Simulation summary

Q: What does HSE06 give for neutral antisite Te on the In sublattice (Te_{In}) in BaIn2Te4 [I422, tetragonal] (28-atom cell, chemical potentials of the pure elements)?
A: The formation energy is 2.86 eV.